First-principles data

gas-phase reaction MoO2Cl2 + PH3 → MoO2(PH2)Cl + HCl | transition-state theory with Eckart tunneling on r²SCAN-D4//ωB97X-D3(BJ) (remark: the same calculation in ωB97M-V missed its lab check on rates) | decadic logarithm of the reaction rate constant in cm³ per molecule per second at 100 °C in the high-pressure limit -28.7 | decadic logarithm of the reaction rate constant in cm³ per molecule per second at 200 °C in the high-pressure limit -25.4 | decadic logarithm of the reaction rate constant in cm³ per molecule per second at 300 °C in the high-pressure limit -23.2 | decadic logarithm of the reaction rate constant in cm³ per molecule per second at 400 °C in the high-pressure limit -21.6
Zn on Si's site near the interface of pseudomorphic Si0.75Ge0.25 on Si(001), 2.0 Å into the Si from interface 1, at a site bonded to 4 Si | HSE06 (remark: one site in one model; a charge may be bound only by the small cell; this method missed its lab check) | U_eff (q = 0) 0.24 eV
hydroxylated monoclinic HfO2(-111), with 2.3 terminal OH, 2.3 bridging OH and 2.3 H2O per nm², reaction O-H* + HfCl4 → O-HfCl3* + HCl (first ligand exchange), 1.31 nm² cell | r²SCAN+rVV10 (remark: this method missed its lab check on barriers; a higher saddle may lie on the way; other bonds change too; the products lie above the transition state; the saddle covers only part of the step; the saddle may be that of another motion) | intrinsic activation energy (adsorbed state to transition state) 0.74 eV | transition-state energy relative to the separated reactants -2.15 eV
amorphous Ga2O3, H atom (neighbours Ga at 1.62 Å (which has 4 O), Ga at 1.90 Å (5 O); nearest O at 2.44 and 2.44 Å) at interstitial H (charge -1; as H on metal; nearest metals Ga at 1.6 Å, Ga at 1.9 Å, Ga at 2.9 Å, Ga at 3.0 Å and Ga at 3.4 Å) | HSE06 on r²SCAN geometries (remark: such values missed their lab check, which had only other elements; a learned potential made the glass; usually not the lowest form at this charge; includes a lasting rearrangement of the glass) | C_Q (e²qQ/h) of ²H 0.085 MHz | EFG asymmetry parameter η 0.11
reaction Zr(CH3)Cl3* + H* → ZrCl3* + CH4* on Al-terminated D023-ZrAl3(110) | rev-vdW-DF2 | length of the breaking Zr-C bond in the transition state 2.43 angstrom | C-H bond length in the transition state (forming bond) 1.47 angstrom | absolute value of the transition-state imaginary frequency, frozen slab 1004 cm⁻¹ | net adsorbate charge at the transition state from Bader analysis -1.39 e | ZPE correction to the forward barrier 0.00 eV
C2 adsorbed on η2-CuAl(001) terminated by Al and Cu (axes b < c < a) | rev-vdW-DF2 | Bader net charge Q_ads -1.65 e | ΔΦ upon adsorption (1 adsorbate per 1.23 nm²) 0.19 eV | highest-frequency harmonic mode of the adsorbate 1788 cm⁻¹
antipolar orthorhombic (Pbca) HfO2 doped with 3.12 cat.% Be, charge-compensated by oxygen vacancies on 1.56% of the O sites, clamped to the polar phase's (111) plane at +2% biaxial strain, in its own lowest orientation, one quasi-random Hf31BeO63 cell | r²SCAN+rVV10 (remark: not checked against measurements) | shortest pseudocubic lattice parameter 5.058 angstrom | median of the three pseudocubic lattice parameters 5.072 angstrom | longest pseudocubic lattice parameter 5.267 angstrom
C diffusion along the coincidence interface of Ir(111) with N-terminated wurtzite AlN(000-1), matched at 4:3 surface cells, rotated by 30°, AlN strained by 1% and 1% | RPBE (remark: the same calculation in r2SCAN missed its lab check; an idealized interface) | Em(C_i) along [-101] 0.88 eV | Em(C_i) along [1-21] 0.88 eV
Rh(CH2CHCH2)(CO)2 adsorbed on Rh(211) precovered with 7.5 O per nm², 1.07 nm² cell | optB88-vdW//rev-vdW-DF2 (remark: the same calculation in rev-vdW-DF2 missed its lab check on clean surfaces; the layer rearranges into a higher form than its reference, and a lower one may exist) | Ead (negative = bound) -2.30 eV
diamond cubic Si in #227, B(Si)-Si(i) pair, net spin 1 μB at charge 0 and 0 μB at charge -1 | HISS (remark: one charge is never the lowest (negative U); this method missed its lab check) | acceptor level (1-/0) above Ev 1.01 eV | acceptor level (1-/0) below Ec 0.41 eV
CoSi2 in Fm-3m, dissolved Pd, rich limits set by the pure elements or spontaneous vacancies, ignoring other compounds | RPBE on r²SCAN geometries (remark: the same calculation in r2SCAN missed its lab check; this route is in doubt) | Co-rich equilibrium activation enthalpy of diffusion via V_Si, with its most stable site as the zero of energy 2.75 eV | activation energy for Si-vacancy-mediated diffusion at equilibrium under Si-rich conditions, referenced to the most stable site 4.61 eV
monoclinic ZrO2, Ga(Zr)-V(O) pair, charge 0, spin 1/2, on the O site with 3 Zr at a mean 2.09 Å, about C1 symmetry, nucleus: Ga with 5 O at 1.91 to 2.10 Å, part of the defect, 4.29 Å from the atom with the most spin | DD-PBE0 on HSE06 geometries (remark: this charge is never the stable one; the isotropic part lacks core polarization) | isotropic hyperfine parameter a(⁶⁹Ga) 432 MHz | anisotropic part (A∥ − a_iso)/2 of the ⁶⁹Ga hyperfine interaction 11.2 MHz
amorphous Al2O3 film with TiN(001) top and bottom electrodes, Ti atom (bonded to 1 H at 1.92 Å and 5 N at 2.04 to 2.16 Å; bonded to the added H; 1.9 Å into the electrode from the electrode's outer plane) at interstitial H (3.6 Å into the electrode from the electrode's outer plane) in a stack | LAK ΔSCF on r²SCAN geometries (remark: atoms' shifts narrowly missed their lab check; one small model of the interface; the stack has a lower, rebuilt form) | Ti 2p3/2 BE (vs. EF, calibrated to one measured line) 454.76 eV | Ti 2p CLS vs. the average BE in the defect-free electrode interior -0.29 eV
the reaction Mo(CH2CHCHCH2)3* + O* → Mo(CH2CHCHCH2)2(CH2CHCCH2)* + OH* on Mo(110) | RPBE//rev-vdW-DF2 (remark: this method puts whole depositions too far uphill) | energy of reaction with all species adsorbed separately 1.07 eV
amorphous gallium zinc oxide with an atomic Ga:Zn ratio of 1:1, Zn atom (bonded to 5 O; to 4 O without the defect; 3.87 Å from the defect) at an O vacancy holding two H (charge 0; as two H on metals; the missing O was bonded to 2 Ga and 1 Zn; nearest metals Ga at 1.8 Å, Zn at 2.0 Å, Zn at 3.0 Å, Zn at 3.1 Å and Ga at 3.2 Å) | r2SCAN (remark: not checked against measurements; a learned potential made the glass; includes a lasting rearrangement of the glass; with the core hole its sign may differ) | Zn 1s BE shift (initial state only) vs. mean Zn BE of the defect-free film 0.27 eV | defect-induced initial-state shift in the Zn 1s binding energy of the same atom -0.14 eV
wurtzite GaN in #186, Hg(Ga) defect, charge 0, spin 1/2, about Cs symmetry, nucleus: Ga with 4 N at 1.94 to 1.95 Å, 3.51 Å from the atom with the most spin | HSE06 (remark: the isotropic part lacks core polarization) | gallium-69 hyperfine parameter along the principal axis of weakest coupling -10.7 MHz | middle principal value of A(⁶⁹Ga) by magnitude -11.7 MHz | largest-magnitude principal value of the ⁶⁹Ga hyperfine tensor -11.9 MHz
a free-standing (-111) film of 6 cation layers cut from monoclinic (P21/c) ZrO2, bare, doped with 1 La for Zr and 1 F for O per 44 Å² cell, dopants in the second cation layer | one-shot HSE06 on r²SCAN+rVV10 orbitals and geometries (remark: not checked against measurements) | energy of solution of La from hexagonal La2O3 and HF, releasing monoclinic ZrO2 and H2O -0.059 eV per La
H3O⁺-mediated Zr–O bond hydrolysis in Zr(OH)3–OZr(OH)3 (ZrO2 cluster model) in aqueous solution, 3 further explicit waters, etchant at 1 mol/L, hydrolysis | ωB97M-V/SMD//B3LYP-D4 (remark: this method missed its lab check; includes the metal's uptake of water; the metal may hold too few waters; forms with a further bridge, which can be much lower, were left out) | free energy of the pre-reaction complex with respect to the isolated reactants at 25 °C -110.0 kJ mol⁻¹ | activation free energy ΔG‡ for breaking the Zr-O bond at 25 °C (referenced to infinitely separated reactants) -56.4 kJ mol⁻¹
rutile GeO2 in #136, Al(Ge)-Ga(Ge) pair, charge 0, spin 1, about Cs symmetry, nucleus: Al with 6 O at 1.84 to 2.00 Å, part of the defect, 2.0 Å from the atom with the most spin | r²SCAN on HSE06 geometries (remark: the isotropic part lacks core polarization) | ²⁷Al Fermi contact coupling A_iso -7.77 MHz | ²⁷Al dipolar hyperfine coupling b (A∥ = a_iso + 2b) 0.37 MHz
bare Al(111), band of the symmetric Si-C stretch of CH3 bonded to Si (one mode per cell) at the reacting site after the step SiMe3(NMe2) → SiMe3* + NMe2*, 1.1 nm² cell | r²SCAN+rVV10 (remark: such values missed their lab check in r2SCAN+rVV10; the product may have lower forms) | harmonic frequency 612 cm⁻¹ | harmonic frequency with H replaced by D 551 cm⁻¹
single W-for-Ti substitution 4.2 Å deep in the Si-terminated C49-TiSi2(021) slab, axes a < c < b | rev-vdW-DF2 (remark: the real surface would probably be partly covered by its own adatoms) | W height above the topmost atoms of the clean surface -4.21 angstrom | displacement Δr of W from its nominal lattice site 0.06 angstrom | W–Si nearest-neighbour distance 2.58 angstrom | Bader charge on W 0.18 e | largest shift in a host atom's position 0.11 angstrom
reaction Cu(Me-amd)* → Cu(CH3NC(CH3)NCH2)* + H* on Al-terminated θ-CuAl2(001) precovered with 16.4 H per nm², 1.46 nm² cell, Me-amd: N,N'-dimethylacetamidinate | rev-vdW-DF2 (remark: the barrier may be too high, as the path starts above the reactants' lowest state; the surface itself rearranges; the layer rearranges into a higher form than its reference, and a lower one may exist; the search may have missed a lower arrangement of the layer; may include a further rebuilding of the surface) | length of the breaking C-H bond in the transition state 1.58 angstrom | absolute value of the transition-state imaginary frequency, frozen slab 726 cm⁻¹ | net adsorbate charge at the transition state from Bader analysis -2.82 e | ZPE correction to the forward barrier -0.20 eV
wurtzite AlN, Ta(Al) defect, charge -1, spin 3/2, about Cs symmetry, nucleus: Al with 4 N at 1.85 to 1.91 Å, 5.25 Å from the atom with the most spin | r²SCAN on HSE06 geometries (remark: sensitive to the k-mesh; the isotropic part lacks core polarization) | ²⁷Al Fermi contact coupling A_iso 16.5 MHz | ²⁷Al dipolar hyperfine coupling b (A∥ = a_iso + 2b) 0.73 MHz
(0001) surface of β-Si3N4 bearing 6.0 NH2 and 6.0 NH per square nanometer, band of the wag of NH2 bonded to Hf and Si (the lower in wavenumber of 2 such; one mode per cell) at the reacting site after the step N-H* + N-Hf(NH2)3* → (N)2Hf(NH2)2* + NH3 (earlier: HfCl4 binds at N-H and loses Cl as HCl, then NH3 replaces the grafted group's Cl with NH2, releasing HCl (three times)), 1.5 nm² cell | r²SCAN+rVV10 (remark: not checked against measurements; the product may have lower forms; less sure, as it couples to atoms that were held) | infrared intensity I⊥ (per cell, field perpendicular to the surface plane) 26 km/mol
a-In–Ga–Zn–O with cation ratio In:Ga:Zn = 1:2:1, Ga atom (with a share of the trapped electrons; neighbours O at 1.85, 1.95 and 1.95 Å; nearest metal Ga at 2.46 Å; 6.24 Å from the defect) at interstitial H (charge -1; as a hydroxyl; nearest metals In at 2.7 Å, In at 2.9 Å, Ga at 3.1 Å, Ga at 3.2 Å and In at 3.2 Å) | r2SCAN (remark: such values missed their lab check; a learned potential made the glass; metals trap two of the electrons, and in HSE06 such forms are almost never as stable as charge +1; includes a lasting rearrangement of the glass) | quadrupole interaction constant C_Q of the ⁷¹Ga nucleus -24.8 MHz | EFG asymmetry parameter η 0.78
surface obtained by adding 3.5 H atoms per nm² to bare W(110), recoil ejection of W from the surface, kick along the outward normal to the W atom, which has 10 W-W and 1 W-H bonds to the surface and lies 1.06 Å below the highest atom, 0.85 nm² cell at 0 K, one trajectory after a recoil of 11.21 eV | r²SCAN molecular dynamics | elevation of W relative to its starting height at an elapsed time of 16.19 fs 0.54 angstrom | elevation of W relative to its starting height at an elapsed time of 31.59 fs 1.02 angstrom | elevation of W relative to its starting height at an elapsed time of 49.19 fs 1.52 angstrom | elevation of W relative to its starting height at an elapsed time of 68.99 fs 2.00 angstrom | elevation of W relative to its starting height at an elapsed time of 94.83 fs 2.53 angstrom | elevation of W relative to its starting height at an elapsed time of 124.83 fs 3.02 angstrom
a single W adatom on Ta(110) with Zn in a quarter of its top layer | transition-state theory on r²SCAN+rVV10 (remark: not checked against measurements; the added element's arrangement is assumed) | surface-diffusion hop rate per path, lowest-barrier direction, 25 °C 8.8e-12 s⁻¹ | surface-diffusion hop rate per path, lowest-barrier direction, 100 °C 4.9e-07 s⁻¹ | surface-diffusion hop rate per path, lowest-barrier direction, 250 °C 0.13 s⁻¹ | surface-diffusion hop rate per path, lowest-barrier direction, 400 °C 120 s⁻¹
a-In–Ga–Zn–O with cation ratio In:Ga:Zn = 1:3:2, O atom (bonded to 2 In and 2 Ga; 2.42 Å from the defect) at an O vacancy (charge +2; the missing O was bonded to 1 In, 2 Ga and 1 Zn; nearest metals In at 2.1 Å, Zn at 2.3 Å, Ga at 2.4 Å, Ga at 2.4 Å and In at 2.8 Å) | LAK on r²SCAN geometries (remark: such values missed their lab check; a learned potential made the glass) | ¹⁷O quadrupolar coupling constant C_Q -2.62 MHz
wurtzite CdSe (P63mc) with Br on 1.39% of the Se sites (2.4×10²⁰ cm⁻³), periodic array of neutral dopants, at the undoped r2SCAN+rVV10 lattice, no spin-orbit coupling | r2SCAN (remark: the same calculation in HSE06 missed its lab check) | theoretical band-gap change ΔEg for jellium electron doping of the pure host to the same carrier concentration -0.007 eV | optical band gap widening (undoped host, same electron concentration, jellium background) 0.900 eV | optical mass m_opt with the donors replaced by host atoms and jellium at the same free-electron count 0.260 mₑ | unscreened ħω_p (undoped host, same electron count, jellium background) 1.14 eV
W(CO)6 adsorbate on a bare hexagonal La2O3(0001) slab, coverage 0.83 per nm², intact | r²SCAN+rVV10 | surface distortion energy 1.36 eV | deformation energy of the adsorbate 2.00 eV | interaction energy between the deformed adsorbate and the deformed surface -4.54 eV | E_ads,nl (nonlocal dispersion part of the adsorption energy) -0.64 eV
reactant complex of the gas-phase reaction MoH2Cp2 + Si(OCH3)(OSiH3)3 → MoH(OSi(OSiH3)3)Cp2 + CH4, singlet; second reactant: a molecular model of a methoxy group; surface modeled: silica | r²SCAN-D4//ωB97X-D3(BJ) (remark: not checked against measurements) | H_rel (298 K, separated reactants as zero) -25.7 kJ mol⁻¹
SnS-type SiGeTe2 monolayer, SiTe side up and GeTe side down, in a form with the polar displacement turned along the zigzag axis, on the polar form's lattice | PBEsol (remark: not checked against measurements; the gap closes, so it's sensitive to the k-mesh) | relative energy (polar phase set to zero) 13.91 meV per 4-atom cell